Computed values

[DFT-r2SCAN] CoHfSi (Cmcm): ρλ along the worst axis = 31.8 ×10⁻¹⁶ Ω m²
[DFT-r2SCAN] Ga2Ag3La (Cmmm): ρλ along the worst axis = 16.4 ×10⁻¹⁶ Ω m²
[DFT-r2SCAN] La2PdO5 (I4/m): ρλ along the worst axis = 116 ×10⁻¹⁶ Ω m², transport spin polarisation = -100 %
[DFT-r2SCAN] SnGaCo (C2/m): ρλ along the worst axis = 45.0 ×10⁻¹⁶ Ω m²
[DFT-r2SCAN] Sr4Zn3Al (Pmm2): ρλ along the worst axis = 66.6 ×10⁻¹⁶ Ω m², transport spin polarisation = 12 %
[DFT-r2SCAN] AgPd14Ge (Amm2): ρλ along the worst axis = 18.1 ×10⁻¹⁶ Ω m², transport spin polarisation = 1 %
[DFT-r2SCAN] CuNi12Ge3 (P4/mmm): ρλ along the worst axis = 26.3 ×10⁻¹⁶ Ω m², transport spin polarisation = 8 %
[DFT-r2SCAN] Au4ZrSc (P4/mmm): ρλ along the worst axis = 86.1 ×10⁻¹⁶ Ω m²
[DFT-r2SCAN] CuSrSi2 (P21/m): ρλ along the worst axis = 49.1 ×10⁻¹⁶ Ω m²
[DFT-r2SCAN] InTiHf3 (Cmcm): ρλ along the worst axis = 35.9 ×10⁻¹⁶ Ω m²
[r2SCAN+rVV10] Bi2ScCa (R-3m): ρλ along the worst axis = 47.0 ×10⁻¹⁶ Ω m²
[DFT-r2SCAN] In4Au3PdLa2 (P-4m2): ρλ along the worst axis = 22.6 ×10⁻¹⁶ Ω m²
[DFT-r2SCAN] Zn2Ag3Ba2 (Cmcm): ρλ along the worst axis = 30.2 ×10⁻¹⁶ Ω m²
[DFT-r2SCAN] InNiMg2 (P63/mmc): ρλ along the worst axis = 22.2 ×10⁻¹⁶ Ω m²
[DFT-r2SCAN] Al2Ni (I4/mmm): ρλ along the worst axis = 14.1 ×10⁻¹⁶ Ω m²
[DFT-r2SCAN] NiWP2 (P63/mmc): ρλ along the worst axis = 21.8 ×10⁻¹⁶ Ω m²
[DFT-r2SCAN] Ga2Sc4O (P21/m): ρλ along the worst axis = 109 ×10⁻¹⁶ Ω m²
[DFT-r2SCAN] IrScBi2O8 (Cmmm): ρλ along the worst axis = 82.4 ×10⁻¹⁶ Ω m², transport spin polarisation = 21 %
[DFT-r2SCAN] In4PdSr (Cmcm): ρλ along the worst axis = 22.2 ×10⁻¹⁶ Ω m²
[r2SCAN+rVV10] Y4GeSbSe2 (P2/m): ρλ along the worst axis = 28.6 ×10⁻¹⁶ Ω m²
[DFT-r2SCAN] RhCa2Ge2 (P4/mbm): ρλ along the worst axis = 30.2 ×10⁻¹⁶ Ω m²
[DFT-r2SCAN] Pt2GdCa (P4/mmm): ρλ along the worst axis = 18.5 ×10⁻¹⁶ Ω m²
[DFT-r2SCAN] Ga8Cu2Ni3 (Cmmm): ρλ along the worst axis = 11.9 ×10⁻¹⁶ Ω m²
[DFT-r2SCAN] Sc2GeAs (R-3m): ρλ along the worst axis = 50.1 ×10⁻¹⁶ Ω m²